DFT results

Crystal  Case  Functional  Remark  Result
reaction Mo((CH3)3CN)2(N(CH3)2)2* → Mo((CH3)3CN)(N(CH3)2)2* + (CH3)3CN* on Mo(111)  -  rev-vdW-DF2  this method puts whole depositions too far uphill  ΔE_rxn (species adsorbed separately) -1.70 eV
NF2 adsorbed on hydroxylated α-Al2O3(0001) with 15.3 × 10¹⁴ bridging OH per cm²  not dissociated, surface concentration 0.73E14 cm-2  r²SCAN+rVV10  -  q_ads (Bader, net) -0.03 e; adsorption-induced vacuum level shift 0.04 eV; unsigned net spin moment of the adsorbate by Hirshfeld population analysis 0.97 μ_B